First-principles data

With r²SCAN, we obtain for GeRuS in Pmn21 a maximum thickness-shear electromechanical coupling coefficient k² of 0.7 %, a largest thin-film piezoelectric coefficient e$_{31}$,f of 0.32 C m⁻² and a (e$_{31}$,f²/ε)_max of 0.42 GPa.
Calculations on CdCu$_2$GeSeS$_3$ in Cm with r²SCAN yield a 44 component of the elastic stiffness tensor in Voigt notation of 38.7 GPa, a 55 component of the elastic stiffness tensor in Voigt notation of 38.2 GPa, a 66 component of the elastic stiffness tensor in Voigt notation of 17.3 GPa, a 15 component of the elastic stiffness tensor in Voigt notation of -0.9 GPa, a 25 component of the elastic stiffness tensor in Voigt notation of 0.5 GPa and a 35 component of the elastic stiffness tensor in Voigt notation of -0.3 GPa.
With r²SCAN+rVV10, we obtain for HfMn$_2$Te$_4$ in C2/m (at 300 K) a cubic anharmonic force as a percentage of the harmonic force at classical thermal displacements of 21, a 100 × τ$_{4ph}$⁻¹/τ$_{total}$⁻¹ for heat-carrying modes of 13 and a coherences' conductivity κ$_C$ as a percentage of total lattice thermal conductivity of 8.
Calculations on MnGe2F6 in P21/c (at 300 K) with r²SCAN+U yield a 50% thermal conductivity accumulation frequency of 35 1/cm and a 90% thermal conductivity accumulation frequency of 218 1/cm.